{"formula": "gas-phase dissociative electron attachment e⁻ + nacnac → CH3NCCHC(CH3)NCH3 + CH3⁻", "case": "parent molecule: the neutral radical of the N,N'-dimethyl-2,4-pentanediiminato ligand", "xc": "B2GP-PLYP-D3(BJ)//ωB97X-D3(BJ)", "remark": "not checked against measurements; spin-contaminated", "thermochemical threshold Eth(0 K) [eV]": 1.50}
{"formula": "the gas-phase dissociative ionization e⁻ + 1,2,4,5-C6H2F4 → C6HF4⁺ (SMILES Fc1[c]c(F)c(F)cc1F) + H + 2 e⁻", "case": "parent molecule: 1,2,4,5-tetrafluorobenzene", "xc": "PBE0-D3(BJ)//ωB97X-D3(BJ)", "remark": "a ground state's spin is unsure", "thermochemical threshold Eth(0 K) [eV]": 14.15}
{"formula": "gas-phase dissociative ionization e⁻ + TaO(OMe) → TaO⁺ + OCH3 + 2 e⁻", "xc": "ωB97M-V//ωB97X-D3(BJ)", "remark": "not checked against measurements; spin-contaminated", "thermochemical threshold Eth(0 K) [eV]": 12.62}
{"formula": "gas-phase Hf(NH₂)₃⁺ production via e⁻ + Hf(NH₂)₄ → Hf(NH₂)₃⁺ + NH₂ + 2e⁻", "xc": "PBE0-D3(BJ)//ωB97X-D3(BJ)", "remark": "not checked against measurements", "thermochemical threshold Eth(0 K) [eV]": 10.21}
{"formula": "gas-phase ion-pair formation e⁻ + SnMe(OMe)3 → SnMe(OMe)2⁻ + OCH3⁺ (rearranged) + e⁻", "xc": "ωB97M-V//ωB97X-D3(BJ)", "remark": "not checked against measurements", "thermochemical threshold Eth(0 K) [eV]": 7.98}
{"formula": "the gas-phase dissociative ionization e⁻ + WF3(NH2) → WF2(NH2)⁺ + F + 2 e⁻", "xc": "ωB97M-V//ωB97X-D3(BJ)", "remark": "not checked against measurements; a ground state's spin is unsure", "thermochemical threshold Eth(0 K) [eV]": 13.04}
{"formula": "gas-phase ion-pair formation e⁻ + Ru(chd)(CO)3 → Ru(chd)(CO)2⁻ + CO⁺ + e⁻", "case": "chd: 1,3-cyclohexadiene", "xc": "PBE0-D3(BJ)//ωB97X-D3(BJ)", "remark": "not checked against measurements", "thermochemical threshold Eth(0 K) [eV]": 14.56}
{"formula": "gas-phase ion-pair dissociation e⁻ + NiHI → NiH⁺ + I⁻ + e⁻", "xc": "r2SCAN-D4//ωB97X-D3(BJ)", "remark": "not checked against measurements; an electronic state is unsure", "thermochemical threshold Eth(0 K) [eV]": 8.12}
{"formula": "gas-phase ion-pair formation e⁻ + InMe(OSiH3) → In(OSiH3)⁺ + CH3⁻ + e⁻", "xc": "CCSD(T)//ωB97X-D3(BJ)", "remark": "not checked against measurements", "thermochemical threshold Eth(0 K) [eV]": 9.81}
{"formula": "electron-induced dipolar dissociation of gaseous Sn(SH)₃ into Sn(SH)₂⁺ and SH⁻", "xc": "CCSD(T)//ωB97X-D3(BJ)", "remark": "not checked against measurements", "thermochemical threshold Eth(0 K) [eV]": 7.81}
{"formula": "gas-phase dissociative ionization e⁻ + Sn(tBu) → Sn⁺ + tBu + 2 e⁻", "xc": "B2GP-PLYP-D3(BJ)//ωB97X-D3(BJ)", "remark": "not checked against measurements", "thermochemical threshold Eth(0 K) [eV]": 8.89}
{"formula": "gas-phase dissociative electron attachment e⁻ + InMe(NiPr2) → InMe + NiPr2⁻", "xc": "r2SCAN-D4//ωB97X-D3(BJ)", "remark": "not checked against measurements", "thermochemical threshold Eth(0 K) [eV]": 0.38}
{"formula": "gas-phase ion-pair dissociation e⁻ + InH₂(NiPr₂) → InH(NiPr₂)⁺ + H⁻ + e⁻", "xc": "PBE0-D3(BJ)//ωB97X-D3(BJ)", "remark": "not checked against measurements", "thermochemical threshold Eth(0 K) [eV]": 8.13}
{"formula": "TaO₂⁺ + Br + 2e⁻ channel in electron ionization of gaseous TaO₂Br", "xc": "ωB97M-V//ωB97X-D3(BJ)", "remark": "not checked against measurements", "thermochemical threshold Eth(0 K) [eV]": 12.53}
{"formula": "gas-phase ion-pair formation e⁻ + AlMe3(OH2) → AlMe3⁻ + H2O⁺ + e⁻", "xc": "ωB97M-V//ωB97X-D3(BJ)", "remark": "not checked against measurements", "thermochemical threshold Eth(0 K) [eV]": 13.33}
{"formula": "the gas-phase dissociative ionization e⁻ + InO → In⁺ + O + 2 e⁻", "xc": "B2GP-PLYP-D3(BJ)//ωB97X-D3(BJ)", "remark": "not checked against measurements", "thermochemical threshold Eth(0 K) [eV]": 9.02}
{"formula": "gas-phase EI fragmentation pathway SiOCl + e⁻ → SiO + Cl⁺ + 2e⁻", "xc": "r2SCAN-D4//ωB97X-D3(BJ)", "remark": "not checked against measurements", "thermochemical threshold Eth(0 K) [eV]": 15.26}
{"formula": "gas-phase ion-pair formation e⁻ + WO2(OH)(OtBu) → WO(OH)(OtBu)⁺ + O⁻ + e⁻", "xc": "PBE0-D3(BJ)//ωB97X-D3(BJ)", "remark": "not checked against measurements", "thermochemical threshold Eth(0 K) [eV]": 12.75}
{"formula": "gas-phase ion-pair dissociation e⁻ + RhCl₂Br → RhClBr⁺ + Cl⁻ + e⁻", "xc": "ωB97M-V//ωB97X-D3(BJ)", "remark": "not checked against measurements; a ground state's spin is unsure", "thermochemical threshold Eth(0 K) [eV]": 8.40}
{"formula": "gas-phase dissociative ionization e⁻ + InCpCl2 → InCl2⁺ + Cp + 2 e⁻", "xc": "B2GP-PLYP-D3(BJ)//ωB97X-D3(BJ)", "remark": "not checked against measurements", "thermochemical threshold Eth(0 K) [eV]": 10.44}
{"formula": "I atom elimination from CFI upon gas-phase electron capture to leave the CF⁻ anion", "xc": "B2GP-PLYP-D3(BJ)//ωB97X-D3(BJ)", "remark": "not checked against measurements", "thermochemical threshold Eth(0 K) [eV]": 1.39}
{"formula": "gas-phase dissociative electron attachment e⁻ + SnCl2(PMe3) → SnCl2⁻ + PMe3", "xc": "r2SCAN-D4//ωB97X-D3(BJ)", "remark": "not checked against measurements", "thermochemical threshold Eth(0 K) [eV]": -0.49}
{"formula": "gas-phase EI fragmentation pathway C₂HF₅ + e⁻ → CHF₂CF₂ + F⁺ + 2e⁻", "case": "parent molecule: pentafluoroethane", "xc": "PBE0-D3(BJ)//ωB97X-D3(BJ)", "thermochemical threshold Eth(0 K) [eV]": 22.64}
{"formula": "gas-phase dissociative electron attachment e⁻ + Sc(OMe)2 → Sc(OMe)⁻ + OCH3", "xc": "PBE0-D3(BJ)//ωB97X-D3(BJ)", "remark": "not checked against measurements", "thermochemical threshold Eth(0 K) [eV]": 4.04}
{"formula": "the gas-phase dissociative electron attachment e⁻ + InH2(NH3) → InH(NH3) + H⁻", "xc": "B2GP-PLYP-D3(BJ)//ωB97X-D3(BJ)", "remark": "not checked against measurements", "thermochemical threshold Eth(0 K) [eV]": 1.01}
{"formula": "the gas-phase dissociative ionization e⁻ + WCl3(OH) → WCl3⁺ + OH + 2 e⁻", "xc": "ωB97M-V//ωB97X-D3(BJ)", "remark": "not checked against measurements; a ground state's spin is unsure", "thermochemical threshold Eth(0 K) [eV]": 12.47}
{"formula": "the gas-phase dissociative electron attachment e⁻ + Cu(NH2)(acac) → Cu(acac)⁻ + NH2", "case": "acac: acetylacetonato", "xc": "ωB97M-V//ωB97X-D3(BJ)", "remark": "not checked against measurements; the double hybrid and the other functionals disagree", "thermochemical threshold Eth(0 K) [eV]": 2.05}
{"formula": "gas-phase ion-pair formation e⁻ + NbO(OMe) → NbO⁺ + OCH3⁻ + e⁻", "xc": "r2SCAN-D4//ωB97X-D3(BJ)", "remark": "not checked against measurements", "thermochemical threshold Eth(0 K) [eV]": 10.16}
{"formula": "gas-phase dissociative ionization e⁻ + HfCpH → HfCp + H⁺ + 2 e⁻", "xc": "CCSD(T)//ωB97X-D3(BJ)", "remark": "not checked against measurements; a ground state's spin is unsure; a structure keeps a stray imaginary mode; spin-contaminated", "thermochemical threshold Eth(0 K) [eV]": 16.54}
{"formula": "the gas-phase dissociative ionization e⁻ + TiCl2(OMe)2 → TiCl2(OMe) + OCH3⁺ (rearranged) + 2 e⁻", "xc": "ωB97M-V//ωB97X-D3(BJ)", "remark": "not checked against measurements", "thermochemical threshold Eth(0 K) [eV]": 10.96}
{"formula": "formation of [CF₃]⁻ and rearranged [La(CF₃)]⁺ from La(CF₃)₂(g) by an electron-impact ion-pair process", "xc": "r2SCAN-D4//ωB97X-D3(BJ)", "remark": "not checked against measurements; the neutral has a lower form", "thermochemical threshold Eth(0 K) [eV]": 5.36}
{"formula": "GeBr₂ + Br⁻ channel of DEA to gaseous GeBr₃", "xc": "r2SCAN-D4//ωB97X-D3(BJ)", "remark": "not checked against measurements", "thermochemical threshold Eth(0 K) [eV]": -1.62}